First-principles data

CrVP2O8F2 (P-1) / MGGAC / largest spin moment on one atom 2.814 μB
triclinic Pb3Sn2HgSe6 (P-1), Al incorporated on the Pb sublattice (AlPb) (site 2 of 2), 1 in 9 / PBEsol / density of states within about 0.4 eV of the Fermi level 0.180 states/eV per atom
trigonal In2Ga4As3Sb3 (P31m), Sn incorporated on the As sublattice (SnAs), 1 in 9 / HSE06 (remark: doubtful: it includes the strain energy of another functional's geometry) / substitution energy 1.61 eV
(1 0 0)-oriented tetragonal Zr2MoGe2 surface (P4/mbm), 6.8 Å film / PBEsol+DMFT / largest lasting moment of a d shell in the paramagnet 0.239 μB / largest instantaneous moment of a d shell 1.802 μB / mass enhancement of the quasiparticles 1.074
Ti4AlN3 MAX phase, Pb incorporated on the Al sublattice (PbAl), 25% Pb / r²SCAN / lattice constant a 3.003 Å / lattice constant c 23.50 Å / mean distance from the doped site to its 12 nearest neighbours 3.006 Å / change in volume per atom 1.961 %
monoclinic Ta3Nb8 (C2/m), neutral Ta antisite on the Nb site (TaNb) (next to 3 Nb and 5 Ta), 33-atom cell / r2SCAN+SOC / density of states within about 0.4 eV of the Fermi level 1.347 states/eV per atom
orthorhombic nickel metavanadate (Amm2), W incorporated on the vanadium sublattice (W(V)) (7-fold site), 1 in 8 / MS-PBEl / net spin moment of the cell 7 μB / largest spin moment on one atom 1.643 μB
tetragonal Nb2Si (I4/mcm) / PET-MAD-S 1.6 (machine-learned potential) / formation energy -0.63 eV/atom
RuRh2Pt (I-4m2), (100) surface, 7.6 Å film / HSE03 (remark: doubtful: it includes the strain energy of another functional's geometry) / surface energy 2.76 J/m2
Mn5Co6Ge (Immm), neutral Mn vacancy (site 1 of 3), 24-atom cell / HSE06 / density of states within about 0.4 eV of the Fermi level 0.275 states/eV per atom / spin polarisation near the Fermi level -2.02 % / net spin moment of the cell 52.78 μB / largest spin moment on one atom 3.675 μB
CsCuC2 (P42/mmc), neutral Cu vacancy, 32-atom cell / r²SCAN / net spin moment of the cell 0.917 μB
InBNP (Cm), (010) surface, 7.5 Å film / LDA / calculated band gap 0.49 eV
orthorhombic MgP2 (Cmce), Te incorporated on the P sublattice (TeP) (4-fold site), 1 in 24 / HSE06 / calculated widest gap near the Fermi level 0.961 eV / calculated gap between filled and empty levels 0.000 eV
(10-10)-oriented hexagonal Ca3ZnAl3Sn2 surface (P-62m), 12.6 Å film / PET-OMat-S (machine-learned potential) / surface energy 0.69 J/m2
orthorhombic SrLuCuSe3 (Cmcm), Zr incorporated on the Lu sublattice (ZrLu), 1 in 6 / HSE06 / lattice constant a 4.051 Å / lattice constant b 13.55 Å / lattice constant c 10.44 Å / mean distance from the doped site to its 6 nearest neighbours 2.786 Å / change in volume per atom -0.558 %
L12 FePd3, Ir incorporated on the Fe sublattice (IrFe), 1 in 8 / PBEsol+DMFT / largest lasting moment of a d shell in the paramagnet 3.031 μB / largest instantaneous moment of a d shell 3.127 μB